At the rigid-ion Morse (force field) level, Fe2O3 in R-3c (-3% uniaxial strain along [0001], other dimensions held) shows an energy relative to the unstrained structure of 9.465 meV per atom and a uniaxial stress (tension positive) of -10.78 GPa.

According to PBE, CsAgO in I4/mmm (-1% biaxial strain in the (001) plane) has an energy relative to the unstrained structure of 0.743 meV per atom and a mean in-plane stress (negative in compression) of -0.431 GPa.

At the r²SCAN level, AgCu3O2 (silver copper oxide) in Cmce, orthorhombic ((001)-plane biaxial strain: +2%, cell clamped out of plane) (remark: doubtful) shows an energy relative to the unstrained structure of 5.952 meV per atom.

At the PET-OMat-S (machine-learned potential) level, alpha-PbO2-type SnO2 in Pbcn (-2.25% uniaxial strain along [100], other dimensions held) shows an energy relative to the unstrained structure of 4.686 meV per atom and a uniaxial stress (tension positive) of -5.452 GPa.

At the SevenNet-l3i5 (machine-learned potential) level, Fe3Li3Se4 in Cm (-4.5% biaxial strain in the (001) plane, other dimensions held) (remark: doubtful: it relaxed to a cell whose proportions differ from the given one's by over 8%) shows an energy relative to the unstrained structure of 26.65 meV per atom and a mean in-plane stress (negative in compression) of -5.102 GPa.

At the PBE level, Sc3Al2N5 in R-3m (-3% biaxial strain in the (0001) plane) shows an energy relative to the unstrained structure of 32.72 meV per atom and a mean in-plane stress (negative in compression) of -17.59 GPa.

At the GFN1-xTB (tight binding) level, β-silicon nitride in P63/m, hexagonal (uniaxially strained by +1% along [0001]) shows an energy relative to the unstrained structure of 1.128 meV per atom and a uniaxial stress (tension positive) of 3.182 GPa.

According to GFN1-xTB (tight binding), ordered Si0.5Ge0.25Sn0.25 in P3m1, trigonal (uniaxially strained by +1.5% along [11-20]) has an energy relative to the unstrained structure of 1.351 meV per atom and a uniaxial stress (tension positive) of 1.096 GPa.

At the PET-OMat-S (machine-learned potential) level, Co3SeSn2Te in R3m (-3% biaxial strain in the (10-10) plane) shows an energy relative to the unstrained structure of 16.88 meV per atom and a mean in-plane stress (negative in compression) of -5.346 GPa.

At the PET-OMat-S (machine-learned potential) level, ordered W0.375Mo0.625 in Cmm2, orthorhombic (uniaxially strained by +3.6% along [100]) shows an energy relative to the unstrained structure of 22.24 meV per atom and a uniaxial stress (tension positive) of 12.15 GPa.

According to PET-MAD-S 1.6 (machine-learned potential), a 2D form of HfSe2Te2Zr (biaxially strained in plane by +1.6%) has an energy relative to the unstrained structure of 4.690 meV per atom and an average in-plane stress σ_2D (+ tensile, − compressive) of 1.033 N/m.

At the PBEsol level, delafossite CuO2Sc in R-3m, rhombohedral (uniaxially strained by +1.2% along [0001]) shows an energy relative to the unstrained structure of 1.699 meV per atom and a uniaxial stress (tension positive) of 3.721 GPa.